DFT results

formula; case; method; remark; result
thermal ABC-type ALD of NiSi2 (A = Ni(CO)4, B = Si2Cl6, C = H2) on Si-terminated NiSi2(111); doses: 10 Pa for 2 s then 100 Pa for 10 s then 100 Pa for 10 s, with 5 s purges; a mean-field microkinetic model on r2SCAN+rVV10//rev-vdW-DF2 (worse than guessing on published processes); "this model missed its lab check; growth from the precursor alone may be false; the model has no sink for the precursor's carbon, so any that stays limits growth; saturation is unsure, as dense layers rebuild the surface; no growth of NiSi2; that may be false, as this functional puts deposition too far uphill; not yet steady"; "net GPC (Ni, 200 °C) 0.032 atoms/nm²; net GPC (Si, 200 °C) 0.00 atoms/nm²"
Ni(iPr-dad)2/SiH3N(CH3)2 thermal ALD process for NiSi on NiSi(111) with mixed Ni/Si termination; doses: 10 Pa for 2 s then 100 Pa for 10 s, with 5 s purges, iPr-dad: 1,4-diisopropyl-1,4-diazabutadiene; a mean-field microkinetic model on RPBE//rev-vdW-DF2 (worse than guessing on published processes); "this model missed its lab check; growth from the precursor alone may be false; the model has no sink for the precursor's carbon, so any that stays limits growth; no growth of NiSi; that may be false, as this functional puts deposition too far uphill"; "net GPC (Ni, 300 °C) 0.00 atoms/nm²; net GPC (Si, 300 °C) 0.00 atoms/nm²; net GPC (Ni, 400 °C) 0.00 atoms/nm²; net GPC (Si, 400 °C) 0.00 atoms/nm²"
Ni-terminated Ni2Si(100) surface (δ phase, cell edges b < a < c) exposed in turn to Ni(CO)4, SiH4 and H2 during thermal ALD of Ni2Si; doses: 10 Pa for 2 s then 100 Pa for 10 s then 100 Pa for 10 s, with 5 s purges; a mean-field microkinetic model on RPBE//rev-vdW-DF2 (worse than guessing on published processes); "this model missed its lab check; growth from the precursor alone may be false; the model has no sink for the precursor's carbon, so any that stays limits growth; saturation is unsure, as dense layers rebuild the surface; unlimited, CVD-like growth from an endless supply of gas, off the film's composition, with solid C favoured"; "net GPC (Ni, 200 °C) 2000 atoms/nm²; net GPC (Si, 200 °C) 3900 atoms/nm²; net GPC (Ni, 300 °C) 31000 atoms/nm²; net GPC (Si, 300 °C) 47000 atoms/nm²; net GPC (Ni, 400 °C) 140000 atoms/nm²; net GPC (Si, 400 °C) 160000 atoms/nm²"